Formula & Symmetry & System & Method & Remark & CBM effective mass [m0] \\
\hline
ordered TlGaSe$_{1.5}$Te$_{0.5}$ & R3m & - & HSE06+D3(BJ) & - & 0.08 \\
Cl2 Cs2 F4 Pt1 & I4/mmm & - & PBEsol & - & 0.98 \\
CsKH2 & R3m & - & WC & - & 0.45 \\
ordered Cs$_{0.5}$Rb$_{0.5}$Li$_{2}$Sb & Pmm2 & - & PBEsol & - & 0.23 \\
As1 Br5 K2 & C2 & - & r2SCAN & doubtful & 0.76 \\
ordered Rb$_{0.5}$K$_{0.5}$NaSe & P4mm & - & TM & - & 0.25 \\
ordered KSe$_{0.75}$S$_{0.25}$ & P3m1 & - & HLE16 & - & 0.93 \\
As4 Bi3 O16 Sc1 & P2 & - & HSE06 & - & 1.12 \\
Al1 In2 P1 Sb2 & I$\bar{4}$m2 & fixed In$_{2}$GaPSb$_{2}$ cell & PBEsol & doubtful: the gap is so narrow that the bands may be inverted & 0.03 \\
ordered Mg$_{0.5}$Zn$_{0.5}$O & R3m & - & GLLB-SC & - & 0.33 \\
ordered KI$_{0.25}$Cl$_{0.25}$Br$_{0.5}$ & I$\bar{4}$ & - & HSE06 & - & 0.49 \\
I4 Rb1 S1 Ta1 & C2 & - & r2SCAN+D3(BJ)+SOC & - & 1.36 \\
Tl2Cu6SeS3 & Cm & - & HSE06 & - & 0.38 \\
Al4 B1 P5 & R3m & - & PBEsol & doubtful & 0.22 \\
Bi1 O4 Sc1 & Cmmm & - & PBEsol & doubtful: the gap is so narrow that the bands may be inverted & 0.21 \\
ordered BeSe$_{0.5}$Te$_{0.5}$ & I$\bar{4}$2d & - & r2SCAN & doubtful & 0.34 \\
Cd1 I6 Sn2 & C2/m & - & r2SCAN+SOC & - & 0.42 \\
HfZrPt2S8 & C2/m & - & r2SCAN+D3(BJ) & doubtful & 0.57 \\
Ir1 P1 Se1 & Pmn2$_{1}$ & - & r2SCAN-L & - & 0.53 \\
As1 K3 O9 Ta2 & P$\bar{3}$m1 & - & MVS & - & 0.71 \\
Bi2 O7 Sr2 & Imma & - & r2SCAN & - & 0.30 \\
Au1 Cs1 Hg1 Te2 & Cmme & - & mTASK & - & 0.56 \\
Ge1 Hg1 Na2 S1 Se2 Te1 & P1 & - & HISS & - & 0.18 \\
Al5 As5 Ga1 Sb1 & P3m1 & - & MS2 & - & 0.14 \\